| Formula | System | Method | Remark | IR intensity per cell with the field normal to the surface [km/mol] |
|---|---|---|---|---|
| α-cristobalite SiO₂(101) surface with 4.9 single silanol groups per nm² | band of the antisymmetric C-H stretch of CH3 bonded to C (2 modes per cell) at the reacting site after the step O-MoCl4* + AlEt3 → O-MoEtCl3* + AlEt2Cl (earlier: MoCl5 binds at O-H and loses Cl as HCl), cell area 1.6 nm² | PBEsol | not checked against measurements; another conformer than in r2SCAN+rVV10; the product may have lower forms | 1.5 |